DFT results

| crystal | space group | system | functional | result | experiment |
|---|---|---|---|---|---|
| tetragonal GaBIn2P4 | P-4m2 | 1 + 1 superlattice | PBE | density 4.331 g/cm³; mean distance to the nearest neighbour 2.326 Å; lattice constant a 3.818 Å; lattice constant c 11.41 Å; mean distance from Ga to its 4 nearest neighbours 2.358 Å; mean distance from B to its 4 nearest neighbours 2.166 Å | - |
| Zr2Mo | Fmmm | - | PBE | density 7.570 g/cm³; mean distance to the nearest neighbour 2.715 Å; lattice constant a 3.382 Å; lattice constant b 5.169 Å; lattice constant c 13.97 Å; mean distance from Zr to its 14 nearest neighbours 3.229 Å | - |
| tetragonal NiAgCu2 | P4/mmm | - | PBEsol | density 9.832 g/cm³; mean distance to the nearest neighbour 2.584 Å; lattice constant a 3.717 Å; lattice constant c 3.590 Å; mean distance from Ni to its 14 nearest neighbours 2.740 Å | - |
| trigonal NaLiTi4O6 | P-3m1 | 2 + 2 superlattice | PBE | density 4.383 g/cm³; mean distance to the nearest neighbour 2.127 Å; lattice constant a 3.033 Å; lattice constant c 30.18 Å; mean distance from Na to its 6 nearest neighbours 2.383 Å; mean distance from Li to its 6 nearest neighbours 2.189 Å | - |
| monoclinic PdAuCu2Sn4 | P2/m | 1 + 1 superlattice | PBE | density 9.018 g/cm³; mean distance to the nearest neighbour 2.710 Å; lattice constant a 5.458 Å; lattice constant b 4.157 Å; lattice constant c 7.346 Å; β of the conventional cell 90.16 ° | - |
| FeCoPt2Pd2Ni2 | Pmmm | 2 + 2 superlattice | PBE | density 12.80 g/cm³; mean distance to the nearest neighbour 2.647 Å; lattice constant a 3.655 Å; lattice constant b 3.832 Å; lattice constant c 15.46 Å; mean distance from Fe to its 12 nearest neighbours 2.681 Å | - |
| orthorhombic CuGaSeS | I212121 | 1 + 1 superlattice | PBE | density 4.868 g/cm³; mean distance to the nearest neighbour 2.350 Å; lattice constant a 5.494 Å; lattice constant b 5.532 Å; lattice constant c 10.97 Å; mean distance from Se to its 4 nearest neighbours 2.444 Å | - |
| vacancy-ordered double perovskite Cs2SnCl6 | Fm-3m | - | PBEsol | density 3.584 g/cm³; mean distance to the nearest neighbour 2.720 Å; lattice constant a 10.34 Å; mean distance from Cs to its 12 nearest neighbours 3.660 Å | a = 10.37 Å (K2PtCl6 type (J1_1)) |